Computed values

GGA-PBE gives tetragonal strontium titanium osmium sulfide (Sr2TiOsS6) in I4/m, no. 87 a theoretical energy gap of 0.00 eV.